DFT results

Compound  Space group  Case  Functional  Remark  Result
HfRuGe2  Pbam  dilute Sb solute  PBEsol  -  ΔH_sol(Sb on Ge site) 0.46 eV; solution energy of Sb on the Ge site at saturation 0.57 eV; misfit volume of substitutional antimony on the germanium sublattice 6.0 Å3
ScTiN₂  R3̄m, #166  (101̄4) facet  r2SCAN  on (10−14), next to N and Sc  r2SCAN E_act for H₂_ads dissociation 0.72 eV; ΔE‡_diss from H₂(g) (r²SCAN) 0.605 eV; E_ads(dissociated H₂, adjacent fragments, r2SCAN) 0.55 eV; r2SCAN saddle-point energy for H₂ dissociation 0.60 eV
Sr₅W₃O₁₄  Cc, #9  (001) facet  r2SCAN  -  γ_surf 0.9 J/m^2
Co₈AuGe₈Te₇  P1, #1  -  HSE06  -  calculated band gap 0.0 eV
SrAg₆O₄  Pnna, #52  -  r2SCAN  -  magnetization M 0.0 Bohr magnetons per atom
K3V3O8  P-3m1  -  r2SCAN+U  -  magnetization M 0.0 Bohr magnetons per atom
ordered Mg₀.₅Cd₀.₅GeP₂  I4̄, #82  -  TASK  -  calculated offset of the lowest direct gap above the band gap from the TASK meta-GGA 0.21 eV
Nb₂CBi₂  R3̄m, #166  -  r2SCAN  -  calculated band gap 0.0 eV
Lu₈Bi₇VO₃₂  C2, #5  -  r2SCANh  -  magnetization M 0.0 Bohr magnetons per atom
Ru₂VIn  Fm3̄m, #225  (100) facet  r2SCAN  -  γ_surf 2.4 J/m^2
γ-MgAgSb  -  (100) facet  r2SCAN  on (100), O next to Ag and Mg, H to Sb  E_ads(dissociated H₂O, adjacent fragments, r2SCAN) -0.34 eV
Cu₁₆Mg₈RhGe₇Te₃₂  I4̄2m, #121  -  r2SCAN+rVV10  -  volume 28 Å³/atom
Ti4As2O11  C2/c  -  r2SCAN  -  magnetization M 0.0 Bohr magnetons per atom
Mn₁₁Pd₂₁  P4/mmm, #123  (111) facet  RPBE  -  adsorption energy of intact O₂ (RPBE) -1.47 eV
Ti3NbIn2N2  P3m1  (10-10) surface  r2SCAN  -  ΔE_ads of undissociated NH₃ at the r²SCAN level -1.01 eV
HgSnBi₂  Pmmn, #59  -  r2SCAN+rVV10  -  calculated density 10.49 g/cm3; formation energy ΔE_cp relative to the most competing phases 94 meV per atom; cohesion energy 2.20 eV/atom; DOS(E_F) 0.46 per eV per atom
Ca₆MnO₈  Fm3̄m, #225  -  HSE06  -  calculated direct band gap 3.87 eV
TlY₃O₆  R3̄, #148  -  HSE06  -  magnetization M 0.0 Bohr magnetons per atom
TiTa₂Mo  Immm, #71  -  r2SCAN  -  elongation ratio of the Wulff shape 1.02; flatness of the equilibrium crystal habit 1.04; area fraction of the dominant facet family in the Wulff shape 38 %; weighted surface energy γ̄ (Wulff shape) 2.576 J/m^2; formation energy ΔE_f for a 5 nm crystallite 0.276 eV/atom; equilibrium crystal shape (ECS) sphericity Ψ 0.96
delta-Pd₂Al₃  -  (0001) facet  r2SCAN  -  γ_surf 1.6 J/m^2
olivine-type Mg₂GeSe₄  -  -  r2SCAN+rVV10  -  calculated density 4.38 g/cm3; formation energy ΔE_cp relative to the most competing phases -21 meV per atom; cohesion energy 3.63 eV/atom
BiInTeO₆  P3̄1c, #163  -  G0W0 with spin-orbit coupling  -  calculated band gap 3.5 eV
Sc₃₂PtSb₃₁  Im3̄m, #229  NM calculation  r2SCAN  -  formation enthalpy -0.7 eV/atom
ZrGeO4  I41/a  -  a search for hops corrected in HSE06 (with a learned potential, which alone relaxed some or all structures)  -  HSE06 3D percolation barrier for interstitial H migration 0.548 eV